DFT results

formula  space group  theory  result
ZnAlAsSe  Pmn21  HSE06 hybrid DFT  complexity factor of the holes in HSE06 1.6; hole mass in HSE06, in the lightest direction 0.22 mₑ; hole mass in HSE06, in the heaviest direction 2.99 mₑ; least vertical distance from the holes' band to the next, near its edge, in HSE06 0.04 eV; assured complexity factor of the holes in HSE06 1.6; assured density-of-states mass of the holes in HSE06 0.65 mₑ
AlGeTe3  P-31m  HSE06 hybrid DFT  complexity factor of the holes in HSE06 3.8; hole mass in HSE06, in the lightest direction 0.21 mₑ; hole mass in HSE06, in the heaviest direction 44.55 mₑ; least vertical distance from the holes' band to the next, near its edge, in HSE06 0.25 eV; assured complexity factor of the holes in HSE06 3.2; assured density-of-states mass of the holes in HSE06 0.65 mₑ
HgZn4Se5  R3m  HSE06 hybrid DFT  complexity factor of the holes in HSE06 1.8; hole mass in HSE06, in the lightest direction 0.37 mₑ; least vertical distance from the holes' band to the next, near its edge, in HSE06 0.22 eV; assured complexity factor of the holes in HSE06 1.8; assured density-of-states mass of the holes in HSE06 0.81 mₑ
pyrite platinum diphosphide  -  HSE06 hybrid DFT  complexity factor of the holes in HSE06 13.9; hole mass in HSE06, in the lightest direction 0.23 mₑ; hole mass in HSE06, in the heaviest direction 0.23 mₑ; least vertical distance from the holes' band to the next, near its edge, in HSE06 0.55 eV; assured complexity factor of the holes in HSE06 13.9; assured density-of-states mass of the holes in HSE06 1.31 mₑ
Ag2HgGeTeS3  Cm  HSE06 hybrid DFT  complexity factor of the holes in HSE06 3.1; hole mass in HSE06, in the lightest direction 0.35 mₑ; hole mass in HSE06, in the heaviest direction 3.97 mₑ; least vertical distance from the holes' band to the next, near its edge, in HSE06 0.39 eV; assured complexity factor of the holes in HSE06 3.1; assured density-of-states mass of the holes in HSE06 1.65 mₑ
MgSiAsP  I212121  HSE06 hybrid DFT  complexity factor of the holes in HSE06 0.9; hole mass in HSE06, in the lightest direction 0.31 mₑ; hole mass in HSE06, in the heaviest direction 0.59 mₑ; least vertical distance from the holes' band to the next, near its edge, in HSE06 0.18 eV; assured complexity factor of the holes in HSE06 0.9; assured density-of-states mass of the holes in HSE06 0.42 mₑ
AgAl3As2Te2  P-4m2  HSE06 hybrid DFT  complexity factor of the holes in HSE06 2.1; hole mass in HSE06, in the lightest direction 0.46 mₑ; hole mass in HSE06, in the heaviest direction 2.91 mₑ; least vertical distance from the holes' band to the next, near its edge, in HSE06 0.14 eV; assured complexity factor of the holes in HSE06 0.9; assured density-of-states mass of the holes in HSE06 0.54 mₑ
magnesium indium telluride  I-4  HSE06 hybrid DFT  complexity factor of the holes in HSE06 1.1; hole mass in HSE06, in the lightest direction 0.64 mₑ; hole mass in HSE06, in the heaviest direction 0.65 mₑ; least vertical distance from the holes' band to the next, near its edge, in HSE06 0.03 eV; assured complexity factor of the holes in HSE06 1.1; assured density-of-states mass of the holes in HSE06 0.67 mₑ
Ag2ZnSiS4  Pc  HSE06 hybrid DFT  complexity factor of the holes in HSE06 0.9; hole mass in HSE06, in the lightest direction 0.87 mₑ; hole mass in HSE06, in the heaviest direction 1.55 mₑ; least vertical distance from the holes' band to the next, near its edge, in HSE06 0.04 eV; assured complexity factor of the holes in HSE06 0.9; assured density-of-states mass of the holes in HSE06 0.99 mₑ
Ag2GeS3  Cmc21  HSE06 hybrid DFT  complexity factor of the holes in HSE06 1.7; hole mass in HSE06, in the lightest direction 0.69 mₑ; hole mass in HSE06, in the heaviest direction 2.17 mₑ; least vertical distance from the holes' band to the next, near its edge, in HSE06 0.04 eV; assured complexity factor of the holes in HSE06 1.6; assured density-of-states mass of the holes in HSE06 1.62 mₑ
Ag2CdGeTe3Se  Cm  HSE06 hybrid DFT  complexity factor of the holes in HSE06 1.0; hole mass in HSE06, in the lightest direction 0.17 mₑ; hole mass in HSE06, in the heaviest direction 1.25 mₑ; least vertical distance from the holes' band to the next, near its edge, in HSE06 0.07 eV; assured complexity factor of the holes in HSE06 1.0; assured density-of-states mass of the holes in HSE06 0.36 mₑ
zinc blende GeSi  -  HSE06 hybrid DFT  complexity factor of the holes in HSE06 2.2; hole mass in HSE06, in the lightest direction 0.31 mₑ; hole mass in HSE06, in the heaviest direction 0.31 mₑ; least vertical distance from the holes' band to the next, near its edge, in HSE06 0.00 eV; assured complexity factor of the holes in HSE06 2.2; assured density-of-states mass of the holes in HSE06 0.52 mₑ
HgCd2TeSe2  Cmc21  HSE06 hybrid DFT  complexity factor of the holes in HSE06 0.9; hole mass in HSE06, in the lightest direction 0.57 mₑ; hole mass in HSE06, in the heaviest direction 0.95 mₑ; least vertical distance from the holes' band to the next, near its edge, in HSE06 0.05 eV; assured complexity factor of the holes in HSE06 0.9; assured density-of-states mass of the holes in HSE06 0.68 mₑ
Cd2Si2AsP3  C2  HSE06 hybrid DFT  complexity factor of the holes in HSE06 1.1; hole mass in HSE06, in the lightest direction 0.22 mₑ; hole mass in HSE06, in the heaviest direction 0.79 mₑ; least vertical distance from the holes' band to the next, near its edge, in HSE06 0.21 eV; assured complexity factor of the holes in HSE06 1.0; assured density-of-states mass of the holes in HSE06 0.40 mₑ
Cu2InBS4  I-4  HSE06 hybrid DFT  complexity factor of the holes in HSE06 4.4; hole mass in HSE06, in the lightest direction 1.18 mₑ; hole mass in HSE06, in the heaviest direction 1.52 mₑ; least vertical distance from the holes' band to the next, near its edge, in HSE06 0.01 eV; assured complexity factor of the holes in HSE06 2.4; assured density-of-states mass of the holes in HSE06 2.21 mₑ
Zn2Sn2AsP3  C2  HSE06 hybrid DFT  complexity factor of the holes in HSE06 1.3; hole mass in HSE06, in the lightest direction 0.27 mₑ; hole mass in HSE06, in the heaviest direction 0.85 mₑ; least vertical distance from the holes' band to the next, near its edge, in HSE06 0.03 eV; assured complexity factor of the holes in HSE06 1.3; assured density-of-states mass of the holes in HSE06 0.49 mₑ